Calculated properties

monoclinic Yb2Cr2C3 (#12) was studied in r2SCAN meta-GGA, where its density of electronic states at εF equals 0.51 per eV per atom.
Within r2SCAN meta-GGA, Sr2NiCu6Zn (C2/m) is found to have a density of electronic states at εF of 0.45 per eV per atom.
Within r2SCAN meta-GGA, orthorhombic Ba3Ca4Ag4 (#71) is found to have a density of electronic states at εF of 0.82 per eV per atom.
Within r2SCAN meta-GGA, tetragonal SrMgGa (#129) is found to have a density of electronic states at εF of 0.55 per eV per atom.
Ta6RhIr (Pm-3) was studied in r2SCAN meta-GGA, where its density of electronic states at εF equals 0.33 per eV per atom.
Within r2SCAN meta-GGA, rhombohedral Mg2CuAu4In (#166) is found to have a density of electronic states at εF of 0.25 per eV per atom.
Within r2SCAN meta-GGA, triclinic CoNi2Pt6 (#2) is found to have a density of electronic states at εF of 0.92 per eV per atom.
Within r2SCAN meta-GGA, orthorhombic Hf2TiB2 (#71) is found to have a density of electronic states at εF of 0.34 per eV per atom.
Within r2SCAN meta-GGA, orthorhombic Ag3GeF8 (#21) is found to have a density of electronic states at εF of 0.44 per eV per atom.
Within r2SCAN meta-GGA, orthorhombic Ni2Al (#62) is found to have a density of electronic states at εF of 0.57 per eV per atom.
tetragonal SrMg2AuGe (#107) was studied in r2SCAN meta-GGA, where its density of electronic states at εF equals 0.36 per eV per atom.
tetragonal Ca4La2As3O2 (#139) was studied in r2SCAN meta-GGA, where its density of electronic states at εF equals 0.29 per eV per atom.
Within r2SCAN+rVV10, tetragonal Ag2MgAlSe4 (#82) is found to have a density of electronic states at εF of 0.92 per eV per atom.
Within r2SCAN meta-GGA, tetragonal Mg2PtAu (#123) is found to have a density of electronic states at εF of 0.31 per eV per atom.
D03 Fe3Ga was studied in r2SCAN meta-GGA, where its density of electronic states at εF equals 1.19 per eV per atom.
Within r2SCAN+rVV10, Ag2As2Se5 (C2/m) is found to have a density of electronic states at εF of 0.36 per eV per atom.
Within r2SCAN meta-GGA, orthorhombic Tm2ReB6 (#55) is found to have a density of electronic states at εF of 0.19 per eV per atom.
Within r2SCAN meta-GGA, tetragonal Ba2Zn3SnGe4 (#115) is found to have a density of electronic states at εF of 0.20 per eV per atom.
Within r2SCAN meta-GGA, monoclinic Ca2Ag2Au (#12) is found to have a density of electronic states at εF of 0.40 per eV per atom.
Fe2Pd3 (Cmcm) was studied in r2SCAN meta-GGA, where its density of electronic states at εF equals 0.52 per eV per atom.
Within r2SCAN meta-GGA, monoclinic Zr4Nb2Ga3C3 (#15) is found to have a density of electronic states at εF of 0.34 per eV per atom.
Within r2SCAN+rVV10, hexagonal In2Nb3Se4S2 (#187) is found to have a density of electronic states at εF of 0.31 per eV per atom.
rhombohedral LaYPS (#160) was studied in r2SCAN meta-GGA, where its density of electronic states at εF equals 0.34 per eV per atom.
Within r2SCAN meta-GGA, tetragonal ScCoPt2 (#123) is found to have a density of electronic states at εF of 0.34 per eV per atom.